First-principles data

Compound & Space group & Theory & Result \\
\hline
La₃RhAu & Cmcm, orthorhombic & DFT (r2SCAN) & states at Fermi level with spin-orbit coupling 0.85 per eV per atom \\
La4PtAsS2 & P2/m & r2SCAN+rVV10 & wavelength (dip in reflectance) 620 nm; reflectance (dip in reflectance) 19 % \\
La₂Mg₃Ag₉ & C222, orthorhombic & DFT (r2SCAN) & resistivity times mean free path along worst axis 22.2 ×10⁻¹⁶ Ω m² \\
Li₂AlH₅ & Cmcm, orthorhombic & DFT (r2SCAN) & hole mass (along c) 0.71 m_e; hole mass (along b) 1.6 m_e; hole mass (along a) 8.2 m_e \\
UFe2P2 & I4/mmm & DFT (r2SCAN) & formation energy -0.75 eV/atom \\
V3Mn4Co & P4/mmm & DFT (r2SCAN) & permittivity at 633 nm (ε1) 8.9; permittivity at 633 nm (ε2) 19 \\
Ti₈Rh₇Al₁₅ & Imm2, orthorhombic & DFT (r2SCAN) & plasma frequency 1.41 eV; rms Fermi velocity 1.40 ×10⁵ m/s; resistivity times mean free path 38.4 ×10⁻¹⁶ Ω m²; lowest plasma frequency 1.34 eV; highest plasma frequency 1.52 eV; resistivity times mean free path along best axis 33.2 ×10⁻¹⁶ Ω m² \\
In2Ta3Te6 & R32 & r2SCAN+rVV10 & colour CIELAB (L*) 70; colour CIELAB (a*) 0.00; colour CIELAB (b*) -1; colour CIELAB (C*) 1 \\